BaCoWO6 in C2; r2SCAN+U; Ba 5p orbital occupancy per atom 5.9; occupied Ba 5p band center relative to the valence band maximum -10.12 eV; Co 3d orbital occupancy per atom 6.9; occupied Co 3d band center relative to the valence band maximum -3.22 eV; W 5d orbital occupancy per atom 2.9; occupied W 5d band center relative to the valence band maximum -4.13 eV
TiCoCuZn in F-43m; DFT (r2SCAN); L* 76; color coordinate a* 1; color parameter b* 2; C* value in CIELAB color space 2
LaCoAl3 in Pnma; DFT (r2SCAN); La 5d orbital occupancy per atom 2.4; centre of gravity of the occupied La 5d states with respect to the Fermi energy -2.14 eV; La 4f orbital occupancy per atom 0.2; centre of gravity of the occupied La 4f states with respect to the Fermi energy -1.34 eV; Co 3d orbital occupancy per atom 8.0; centre of gravity of the occupied Co 3d states with respect to the Fermi energy -1.78 eV
AlMoMn2 in #123; DFT (r2SCAN); absorption cross section per unit volume of a small sphere in water from 400 to 700 nm 9.7 μm²/μm³; absorption cross section per unit volume of a small sphere in water from 700 to 1350 nm 5.2 μm²/μm³
AgBr3 in #166; r2SCAN+rVV10; DOS effective mass md* of the conduction band 0.40 m_e; CB effective density of states at room temperature 6.3e+18 cm⁻³; energy separation between the two lowest conduction bands 3.88 eV; effective mass of holes 1.1 m_e; hole density-of-states effective mass 2.6 m_e; effective density of states for holes at room temperature 1.1e+20 cm⁻³
TcI2Cl2 in #71; r2SCAN+rVV10; unsigned on-site spin magnetic moment (Tc, w/ SOC) 1.64 μ_B
HgCuAgI4 in #16; r2SCAN+rVV10; DOS effective mass md* of the conduction band 0.37 m_e; CB effective density of states at room temperature 5.7e+18 cm⁻³; energy separation between the two lowest conduction bands 2.01 eV; effective mass of holes 1.4 m_e; hole density-of-states effective mass 3.1 m_e; effective density of states for holes at room temperature 1.4e+20 cm⁻³
CsAgCdF6 in Imma; hybrid DFT (HSE06); calculated electronic band gap 2.54 eV
Zn5Dy in #191; DFT (r2SCAN) (remark: metallic, and in good metals electrons carry most of the heat); electronic thermal conductivity from the Wiedemann–Franz law at room temperature 42 W/(m K); B/G 1.64; P-wave velocity VP 4.53 km/s; shear sound velocity 2.63 km/s; average speed of sound 2.91 km/s; θD 341 K; minimum lattice thermal conductivity 0.84 W/(m K)
Pd5Se in #12; DFT (r2SCAN); (ρλ)_max (worst transport axis) 14.2 ×10⁻¹⁶ Ω m²
Pt2PdGe in C2/m; DFT (r2SCAN); formation enthalpy -0.37 eV/atom
Bi2Ag3RbCs2 in #166; hybrid DFT (HSE06); calculated direct band gap 1.96 eV; calculated band-gap energy (incl. SOC) 1.37 eV; calculated spin-orbit-corrected direct band-gap energy 1.67 eV
SrPd(SeO3)2 in C2/c; r2SCAN shifted to the HSE06 gap; refractive index in the long-wavelength limit 1.91; high-frequency dielectric constant ε∞ 3.64; real refractive index (589 nm) 1.95; static electronic birefringence 0.212; birefringence Δn at 589 nm 0.239; V-number 28
Ag2SHCl in #99; r2SCAN+rVV10; average Ag Bader charge 0.52 e; average H Bader charge 0.01 e; average S Bader charge -0.37 e; average Cl Bader charge -0.67 e
Ta5N6 in #193; DFT (r2SCAN); unscreened free-carrier plasma energy ħω_p 3.06 eV; smallest principal value of unscreened ħω_p 2.79 eV; lowest-energy plasmon 16.97 eV; fraction of incident sunlight absorbed by an opaque specimen 53 %; luminous transmittance T_lum for a 10 nm thin film 27 %; spectral width of the hyperbolic regime 0.00 eV
C8H17N3O4 in #4; r2SCAN+rVV10 shifted to the HSE06 gap; refractive index in the long-wavelength limit 1.57; high-frequency dielectric constant ε∞ 2.46; real refractive index (589 nm) 1.58; static electronic birefringence 0.107; birefringence Δn at 589 nm 0.113; V-number 61
Zr2Y2O5Se2 in #139; DFT (r2SCAN); average electron effective mass 0.81 m_e
Li2PdBr5 in Cmcm; r2SCAN+rVV10; interband contribution to ε2 at 3 eV 2.5; interband contribution to ε2 at 5 eV 0.92
HfZr2Ru5Si2 in P4/mbm; DFT (r2SCAN); Si 3p orbital occupancy per atom 2.7; centre of gravity of the occupied Si 3p states with respect to the Fermi energy -4.60 eV
Cr4InCoSe8 in #216; r2SCAN+SOC; cobalt orbital moment m_orb for S ∥ a 0.111 μ_B; chromium orbital moment m_orb for S ∥ a -0.005 μ_B
Re3K2Se6 in #15; DFT (r2SCAN); volume 24.8 Å³ per atom
Sc6Si2Se3S in #12; DFT (r2SCAN); absorption cross section per unit volume of a small sphere in water from 400 to 700 nm 19 μm²/μm³; absorption cross section per unit volume of a small sphere in water from 700 to 1350 nm 8.6 μm²/μm³
Ga4Ru3Co in #123; DFT (r2SCAN); average volume of cobalt atoms by Bader partitioning 12.3 Å^3; average volume of ruthenium atoms by Bader partitioning 16.1 Å^3; average volume of gallium atoms by Bader partitioning 11.0 Å^3
PaCe3Na4Te8 in #166; r2SCAN+rVV10; calculated energy gap for the semiconducting spin direction 1.89 eV
Mn2PbO6 in #162; r2SCAN+U; separation of the two highest valence bands in the VBM spin channel 0.02 eV
AlMn8W3 in #156; DFT (r2SCAN); calculated band-gap energy (incl. SOC) 0.00 eV
Na2In2SnSe6 in C2/m; r2SCAN+rVV10 shifted to the HSE06 gap; calculated absorption edge offset above Eg 0.55 eV; photon energy hν at the 10 per micron onset of direct absorption 3.08 eV; α_dir(589 nm) 0.94 per μm; ideal solar cell efficiency for a 0.5 μm thick absorber with direct absorption only 14.9 %
RuNi2ScC in #123; DFT (r2SCAN); (ρλ)_max (worst transport axis) 20.9 ×10⁻¹⁶ Ω m²
SnZr4SiC2 in #187; DFT (r2SCAN); interband contribution to ε2 at 0.5 eV 57; interband contribution to ε2 at 0.75 eV 26; interband contribution to ε2 at 1 eV 23; interband contribution to ε2 at 1.25 eV 22; interband contribution to ε2 at 1.5 eV 21; interband contribution to ε2 at 2 eV 17
dittmarite-type NH4CoPO4·H2O; r2SCAN+U+rVV10 shifted to the HSE06 gap; photon energy hν at the 1 per micron onset of direct absorption 4.93 eV; calculated absorption edge offset above Eg 0.29 eV; photon energy hν at the 10 per micron onset of direct absorption 7.23 eV; α_dir(589 nm) 0.00 per μm; ideal solar cell efficiency for a 0.5 μm thick absorber with direct absorption only 0.0 %
Ga4Mg2Sr in #71; DFT (r2SCAN); interband contribution to ε2 at 0.5 eV 32; interband contribution to ε2 at 0.75 eV 15; interband contribution to ε2 at 1 eV 14; interband contribution to ε2 at 1.25 eV 13; interband contribution to ε2 at 1.5 eV 14; interband contribution to ε2 at 2 eV 20
Sn2Mg6Ge in #164; r2SCAN shifted to the HSE06 gap; ordinary refractive index at 589 nm 5.45; real part of the refractive index for E ∥ c at 589 nm 5.21